formula & symmetry & system & theory & remark & result \\
\hline
AlN & P63mc & Ti on Al's site at the I1 stacking fault on (0001), charge +1 & DFT (r2SCAN) & - & Bader charge of Ti at the site nearest the fault plane 2.05 e; shortest interatomic distance from Ti at the site adjacent to the fault plane (closest site) 1.914 angstrom; Bader charge on Ti in the bulk-like region far from the fault 2.05 e; Ti nearest-neighbour distance far from the fault plane 1.916 angstrom \\
pentatitanium trisilicide & P63/mcm, No. 193 & O in an interstitial position (O_i), O2 partial pressure of 1 bar, provided no compound precipitates & PBEsol on rescaled r²SCAN geometries & not checked against measurements; beyond the dilute limit, so only a formal value & base-10 logarithm of the solid solubility of oxygen at 100 °C in atoms per matrix atom 71.5; base-10 logarithm of the solid solubility of oxygen at 400 °C in atoms per matrix atom 37.2; base-10 logarithm of the solid solubility of oxygen at 800 °C in atoms per matrix atom 21.4 \\